At the r2SCAN+rVV10 level, CsCrF7 in R3 shows a total magnetic moment per atom of 0.00 μB per atom. At the r²SCAN level, tetragonal HfNW₂ in I4/mmm shows a total magnetic moment per atom of 0.00 μB per atom. At the r2SCAN+rVV10 level, TaO2 in P21/c shows a total magnetic moment per atom of 0.00 μB per atom. According to r2SCAN+rVV10, monoclinic Br₃CrCs in C2/c has a total magnetic moment per atom of 0.00 μB per atom. According to r2SCAN+rVV10, triclinic Tl₄V₂O₇·2H₂O in P1̄ has a total magnetic moment per atom of 0.00 μB per atom. According to r2SCAN+rVV10, monoclinic BrF₂Li in C2/m has a total magnetic moment per atom of 0.00 μB per atom. At the r²SCAN level, NaLi2 in Fd-3m shows a total magnetic moment per atom of 0.00 μB per atom. At the r²SCAN level, cubic OsRuSc₂ in Fm3̄m shows a total magnetic moment per atom of 0.00 μB per atom.